## orthorhombic InAl2N3(110) slab (Cmc2_1, #36), 14.7 Å thick film
SevenNet-l3i5 (machine-learned potential) results
specific surface energy: 1.7 J/m²

## orthorhombic Fe3NiSi2(010) slab (Amm2, #38), 7.8 Å thick film
PET-OMat-S (machine-learned potential) results
specific surface energy: 1.5 J/m²

## monoclinic TiVGeSi3(100) slab (C2, #5), 8.3 Å thick film
PBE results
specific surface energy: 1.7 J/m²

## cubic MgTe(110) slab (F-43m, #216), 4.6 Å thick film
PBEsol+SOC results
remark: doubtful: it includes the strain energy of another functional's geometry
specific surface energy: 0.3 J/m²